Within r2SCAN, SnCuNi₂ [Amm2] (in the Ni₂AgSn lattice) is found to have a reflectance at 589 nm of 48.95 %, a refractive index at 589 nm of 2.469, an extinction coefficient at 589 nm of 2.704, a refractive index at 193 nm of 1.378 and an extinction coefficient at 193 nm of 2.205. Within PBEsol, PbW₃ [Pm3̄n] (+1.5% biaxial (111) strain at constant perpendicular cell length) is found to have a reflectance at 589 nm of 57.07 %, a refractive index at 589 nm of 4.694, an extinction coefficient at 589 nm of 3.363, a refractive index at 193 nm of 2.158 and an extinction coefficient at 193 nm of 2.676. Within r2SCAN, Ti₂VSi₃C₆ [P3m1] is found to have a reflectance at 589 nm of 35.80 %, a refractive index at 589 nm of 3.816, an extinction coefficient at 589 nm of 0.764, a refractive index at 193 nm of 1.788 and an extinction coefficient at 193 nm of 1.816. GaRuMn₂N [P4/mmm] was studied in rMS-RPBEl, where its reflectance at 589 nm equals 49.59 %, its refractive index at 589 nm equals 3.232, its extinction coefficient at 589 nm equals 2.781, its refractive index at 193 nm equals 1.388 and its extinction coefficient at 193 nm equals 2.473. Within LDA, Au₅Pd₄ [C2/m] is found to have a reflectance at 589 nm of 63.94 %, a refractive index at 193 nm of 1.537 and an extinction coefficient at 193 nm of 1.480. Within HSE06, AgLaKFrCl₆ [F4̄3m] is found to have a reflectance at 589 nm of 6.722 %, a refractive index at 589 nm of 1.700, an extinction coefficient at 589 nm of 0.000, a refractive index at 193 nm of 2.128 and an extinction coefficient at 193 nm of 0.087. ordered Nb₀.₃₇₅Ta₀.₆₂₅ [P4/mmm] was studied in r²SCAN-L (remark: doubtful), where its reflectance at 589 nm equals 43.62 % and its extinction coefficient at 589 nm equals 2.339. Sr2HgGe [P4/mmm] (P4/mmm order with 67% unlike pairs) was studied in r2SCAN (remark: doubtful), where its reflectance at 589 nm equals 52.17 %, its refractive index at 589 nm equals 1.863, its extinction coefficient at 589 nm equals 2.717 and its extinction coefficient at 193 nm equals 1.621.